Simulation summary

With r2SCAN, we obtain for Tb2DyYN4 (P2/m) a valence-band separation Ev1 − Ev2 of 0.00 eV. With r2SCAN, we obtain for BaCuO2Br (Cmcm) a valence-band separation Ev1 − Ev2 of 0.01 eV. With r2SCAN, we obtain for PbBiO(AsO4) (C2/m) a valence-band separation Ev1 − Ev2 of 0.09 eV. With r2SCAN, we obtain for Ba8SrB6N12 (Pm-3m) a valence-band separation Ev1 − Ev2 of 0.00 eV. Calculations on C15H12BF4N3O (P-1) with r²SCAN+rVV10 yield a valence-band separation Ev1 − Ev2 of 0.24 eV. With r2SCAN, we obtain for T-YTaO4 (I41/a) a valence-band separation Ev1 − Ev2 of 0.00 eV. Calculations on CaZnAsI (R-3m) with r²SCAN+rVV10 yield a valence-band separation Ev1 − Ev2 of 0.00 eV. Calculations on RbAg2Cl3 (Immm) with r²SCAN+rVV10 yield a valence-band separation Ev1 − Ev2 of 0.56 eV. With r²SCAN+rVV10, we obtain for Ca2BiF (P21/c) a valence-band separation Ev1 − Ev2 of 0.06 eV. With r2SCAN, we obtain for Ge(SeO3)2 (P21/c) a valence-band separation Ev1 − Ev2 of 0.00 eV. Calculations on Ba2OsN4 (P21/m) with r2SCAN yield a valence-band separation Ev1 − Ev2 of 0.00 eV. Calculations on C14H6Br2O2 (P-1) with r²SCAN+rVV10 yield a valence-band separation Ev1 − Ev2 of 0.11 eV. Calculations on Rb5TlCl6 (C2/m) with r²SCAN+rVV10 yield a valence-band separation Ev1 − Ev2 of 0.80 eV. Calculations on RbCeAuTe3 (Cmcm) with r²SCAN+rVV10 yield a valence-band separation Ev1 − Ev2 of 0.12 eV. With r2SCAN, we obtain for PbPrO2Cl (P21/m) a valence-band separation Ev1 − Ev2 of 0.71 eV. Calculations on CdRh2S4 (Fd-3m) with r2SCAN yield a valence-band separation Ev1 − Ev2 of 0.00 eV. With r2SCAN, we obtain for AcMg2NbN4 (Pmn21) a valence-band separation Ev1 − Ev2 of 0.00 eV. With r²SCAN+rVV10, we obtain for KTlPdBr4 (Pmmm) a valence-band separation Ev1 − Ev2 of 0.08 eV. With r²SCAN+rVV10, we obtain for Ga2TeSeS (Cc) a valence-band separation Ev1 − Ev2 of 0.14 eV. Calculations on ordered Hg0.5Zn0.5Te (Pmn21) with r²SCAN+rVV10 yield a valence-band separation Ev1 − Ev2 of 0.01 eV. Calculations on Sr2PtZrO6 (Fm-3m) with r2SCAN yield a valence-band separation Ev1 − Ev2 of 0.00 eV. Calculations on C14H14AgClN4O6 (C2/c) with r²SCAN+rVV10 yield a valence-band separation Ev1 − Ev2 of 0.00 eV. With r2SCAN, we obtain for Cs2Ca2P6O18·2H2O (P21/c) a valence-band separation Ev1 − Ev2 of 0.00 eV. Calculations on Sr3ZnPdO6 (R-3c) with r2SCAN yield a valence-band separation Ev1 − Ev2 of 0.07 eV.